{"compound": "Ca3La2Ag3CrF18", "space_group": "P1", "method": "DFT-r2SCAN", "D_calc [g/cm³]": 5.13, "energy above the convex hull of competing phases [meV per atom]": 72, "atomization energy per atom [eV atom⁻¹]": 4.96}
{"compound": "Cd2CuInS4", "space_group": "I-42m", "method": "DFT-r2SCAN", "D_calc [g/cm³]": 4.75, "energy above the convex hull of competing phases [meV per atom]": 11, "atomization energy per atom [eV atom⁻¹]": 3.25}
{"compound": "Ca5Sb3", "space_group": "P63/mcm", "method": "DFT-r2SCAN", "D_calc [g/cm³]": 3.79, "energy above the convex hull of competing phases [meV per atom]": 12, "atomization energy per atom [eV atom⁻¹]": 3.44, "density of states at the Fermi level [per eV per atom]": 0.10}
{"compound": "rock-salt cadmium monoxide", "method": "DFT-r2SCAN", "D_calc [g/cm³]": 8.18, "energy above the convex hull of competing phases [meV per atom]": -339, "atomization energy per atom [eV atom⁻¹]": 3.21, "experiment": "density 8.15 g/cm³ (293 K, crystalline), cohesive energy 148 kcal/mol, or 3.21 eV per atom"}
{"compound": "Pb3Se24Tb14", "space_group": "C2", "method": "r2SCAN+rVV10", "D_calc [g/cm³]": 7.85, "energy above the convex hull of competing phases [meV per atom]": 44}
{"compound": "Bi31CrO32Se16", "space_group": "Cmm2", "method": "DFT-r2SCAN", "D_calc [g/cm³]": 9.27, "energy above the convex hull of competing phases [meV per atom]": 27, "atomization energy per atom [eV atom⁻¹]": 3.63}
{"compound": "Sc3AgN", "space_group": "Pm-3m", "method": "DFT-r2SCAN", "D_calc [g/cm³]": 4.93, "energy above the convex hull of competing phases [meV per atom]": 26, "atomization energy per atom [eV atom⁻¹]": 4.94, "density of states at the Fermi level [per eV per atom]": 0.69}
{"compound": "InNi6Si", "space_group": "P4/mmm", "method": "DFT-r2SCAN", "D_calc [g/cm³]": 8.92, "energy above the convex hull of competing phases [meV per atom]": 39, "atomization energy per atom [eV atom⁻¹]": 4.61, "density of states at the Fermi level [per eV per atom]": 0.49}